Calculated properties

Crystal  System  Functional  Remark  Result
decomposition of surface-bound CHCCCHCHO to surface-bound CHCCCHCO and hydrogen adatom on Rh(100)  -  optB88-vdW//rev-vdW-DF2  the same calculation in rev-vdW-DF2 missed its lab check  activation barrier from the adsorbed reactant 0.48 eV
the reaction CH3OH* → CH2OH* + H* on Ru(0001) precovered with 3.1 Me-amd per nm²  1.59 nm² cell, Me-amd: N,N'-dimethylacetamidinate  r2SCAN+rVV10//rev-vdW-DF2  the same calculation in rev-vdW-DF2 missed its lab check on clean surfaces' barriers  activation barrier from the adsorbed reactant 0.60 eV; reverse activation barrier from the separately adsorbed products 1.09 eV; energy of the transition state relative to the gas-phase reactant 0.25 eV
elementary step Mo((CH3)3CN)2(N(CH3)2)2(ads) → Mo((CH3)3CN)2(N(CH3)2)(ads) + N(CH3)2(ads) on CO-precovered Mo(110) (4.6 CO nm⁻²)  surface cell area 1.75 nm²  RPBE//rev-vdW-DF2  -  activation barrier from the adsorbed reactant 0.58 eV; energy of the transition state less that on the clean surface, both relative to the gas 0.23 eV
the reaction SiBrN(CH3)2* → N(CH3)2* + SiBr* on Si-terminated C49-TiSi2(021) (axes a < c < b)  -  rev-vdW-DF2  this method missed its lab check  activation barrier from the adsorbed reactant 0.27 eV